Computed values

| Crystal | Symmetry | Theory | Remark | Formation energy per atom [eV/atom] | measured |
|---|---|---|---|---|---|
| SnSe | F-43m | SevenNet-0 (machine-learned potential) | doubtful: it includes the strain energy of another functional's geometry | -0.26 | SnSe (Pnma): formation enthalpy -88.7 kJ/mol (298.15 K) |
| TiTaAl₄ | Imma | MACE-MPA-0 (machine-learned potential) | - | -0.34 | - |
| Mn₂ReCSn | P4/mmm | MACE-MPA-0 (machine-learned potential) | - | 0.07 | - |
| La2LuTaO7 | Cmmm | MACE-MPA-0 (machine-learned potential) | - | -3.47 | - |